Simulation summary

Al4PAs3 in C2/m by r²SCAN+SOC -> average volume per atom 17.6 Å³/atom
LaGa6Zn in P4/mmm by PET-MAD-S 1.6 (machine-learned potential) (remark: without LO-TO splitting) -> ω_max(Γ) 238 cm^-1
monoclinic In6Te5S in Cm by r²SCAN+D3(BJ) -> average volume per atom 34.6 Å³/atom
monoclinic ScYO4 in Cm by DFT (PBEsol) (remark: without LO-TO splitting) -> ω_max(Γ) 903 cm^-1
orthorhombic HgCd2Te3 in Pmn2_1 by DFT (PBEsol) -> formation energy per atom -0.30 eV/atom
triclinic CaHgIn2F10 in P-1 by DFT (PBEsol) -> average volume per atom 16.1 Å³/atom
rhombohedral PbP2Te4 in R-3m by MS-B86bl (remark: doubtful: it includes the strain energy of another functional's geometry) -> formation energy per atom 0.11 eV/atom
trigonal CsSbTeO6 in P312 by r²SCAN+rVV10 -> direction-averaged hole mass m_h (harmonic mean) 2.359 mₑ
Ge2SO3 in P21 by r2SCAN meta-GGA (remark: doubtful: two programs disagree under PBEsol) -> nearest-neighbor distance averaged over all atoms 1.821 angstrom, avg. distance from O to its 2 NNs 1.754 angstrom
orthorhombic CoBiS in Pmn2_1, +1.5% biaxial strain in the (010) plane by r²SCAN+SOC -> average volume per atom 18.6 Å³/atom
TiTaW2 in F-43m by r2SCAN meta-GGA -> length of lattice vector a 6.396 angstrom, crystallographic density D_x 15.14 g/cm3, nearest-neighbor distance averaged over all atoms 2.770 angstrom
cubic TaNb in Fd-3m by MACE-MPA-0 (machine-learned potential) -> bulk modulus 174 GPa